HSE06 on r2SCAN geometries gives an O atom (bonded to 3 In and 1 Zn; 3.62 Å from the defect) at an O vacancy (charge +2; the missing O was bonded to 2 In and 2 Zn; nearest metals Zn at 1.9 Å, In at 1.9 Å, Zn at 2.0 Å, In at 2.5 Å and Zn at 3.0 Å) in indium zinc oxide (amorphous, 1 In per 2 Zn) (remark: such values missed their lab check; a learned potential made the glass) a C_Q(¹⁷O) of 2.89 MHz. r²SCAN predicts that an O atom (bonded to 2 In and 1 Ga; 2.84 Å from the defect) at an O vacancy holding two H (charge +2; as one H on metal and a hydroxyl; the missing O was bonded to 2 Ga and 1 Zn; nearest metals Ga at 1.8 Å, Zn at 1.9 Å, Ga at 2.8 Å, Ga at 3.2 Å and In at 3.5 Å) in amorphous In-Ga-Zn oxide (In:Ga:Zn = 10:1:1) (remark: such values missed their lab check; a learned potential made the glass) has a C_Q(¹⁷O) of 4.89 MHz and an electric-field-gradient (EFG) asymmetry η of 0.31. HSE06 on r2SCAN geometries predicts that an O atom (bonded to 1 In and 2 Ga; 2.84 Å from the defect) at interstitial H (charge -1; as a hydroxyl; nearest metals Zn at 2.5 Å, Zn at 2.6 Å, Ga at 2.7 Å, In at 2.9 Å and Zn at 3.0 Å) in amorphous In-Ga-Zn-O (In:Ga:Zn = 1:1:2) (remark: such values missed their lab check; a learned potential made the glass; metals trap two of the electrons, and in HSE06 such forms are almost never as stable as charge +1; includes a lasting rearrangement of the glass) has a C_Q(¹⁷O) of 5.90 MHz. LAK on r2SCAN geometries gives an O atom (bonded to 2 In and 1 Ga; to 3 In and 1 Ga without the defect; 3.23 Å from the defect) at interstitial H (charge -1; as a hydroxyl; nearest metals In at 2.4 Å, In at 2.7 Å, In at 2.7 Å, In at 3.0 Å and Ga at 3.2 Å) in amorphous In-Ga-Zn-O (In:Ga:Zn = 3:1:1) (remark: such values missed their lab check; a learned potential made the glass; the structure isn't a minimum in HSE06; it may ionize in a larger cell; metals trap two of the electrons, and in HSE06 such forms are almost never as stable as charge +1) a C_Q(¹⁷O) of 5.52 MHz. r2SCAN with semicore states predicts that an O atom (bonded to 1 In, 1 Ga and 1 Zn at 1.90 to 2.15 Å) in amorphous In-Ga-Zn-O (In:Ga:Zn = 2:3:1) (defect-free, quenched sample 3) (remark: such values missed their lab check; a learned potential made the glass) has a C_Q(¹⁷O) of 2.90 MHz. HSE06 on r2SCAN geometries gives an O atom (bonded to 1 Ga and 3 Zn; 2.90 Å from the defect) at an O vacancy (charge +2; the missing O was bonded to 2 Ga and 1 Zn; nearest metals Ga at 1.9 Å, Zn at 2.2 Å, Zn at 3.3 Å, Zn at 3.5 Å and Zn at 3.5 Å) in gallium zinc oxide (amorphous, 1 Ga per 5 Zn) (remark: such values missed their lab check; a learned potential made the glass; includes a lasting rearrangement of the glass) a C_Q(¹⁷O) of 4.20 MHz. LAK on r2SCAN geometries predicts that an O atom (bonded to 1 In, 2 Ga and 1 Zn; 3.13 Å from the defect) at an O vacancy (charge 0; the missing O was bonded to 3 In and 1 Zn; nearest metals In at 1.9 Å, Zn at 1.9 Å, In at 2.1 Å, In at 3.2 Å and Zn at 3.5 Å) in amorphous In-Ga-Zn oxide (In:Ga:Zn = 3:2:1) (remark: such values missed their lab check; a learned potential made the glass; it may ionize in a larger cell) has a C_Q(¹⁷O) of 0.90 MHz. LAK on r2SCAN geometries gives an O atom (bonded to 4 In; 2.61 Å from the defect) at two interstitial H from a split H2 (charge 0; as one H on metal and a hydroxyl; the metals nearest to either H are In at 1.8 Å, Ga at 2.6 Å, In at 2.7 Å, In at 2.7 Å and In at 2.8 Å) in indium gallium oxide (amorphous, 2 In per 1 Ga) (remark: such values missed their lab check; a learned potential made the glass; the sign means little, as η is near 1) a C_Q(¹⁷O) of 2.74 MHz.